Calculated properties

Q: What does B2GP-PLYP-D3(BJ)//ωB97X-D3(BJ) give for the process TeO(OH)2(g) + e⁻ → Te(OH)2(g) + O⁺(g) + 2e⁻ (remark: not checked against measurements)?
A: The thermochemical onset at 0 K is 17.76 eV.

Q: What does r2SCAN-D4//ωB97X-D3(BJ) give for the gas-phase dissociative electron attachment e⁻ + SnMe3(NMe2) → SnMe2(NMe2) + CH3⁻ (remark: not checked against measurements)?
A: The thermochemical onset at 0 K is 2.58 eV.